Computed values

| Crystal | Symmetry | Case | Functional | Density of electronic states g(E) within roughly 0.2 eV on either side of the Fermi level [states/eV per atom] |
|---|---|---|---|---|
| Hf₅In₃ | P4/mmm | (110) facet, thickness t = 10.9 Å | hybrid DFT (HSE06) | 0.729 |
| Pd₄Au₅ | - | thin film exposing the (100) face, approximately 8 Å thick, {110} in cubic notation | DFT (LDA) | 0.854 |